DFT results

We ran DFT-PBEsol on In_Ge in Hf2Ge [I4/mcm] (1-in-8 replacement) and found that its density of states within about 0.4 eV of the Fermi energy is 0.522 states/eV per atom.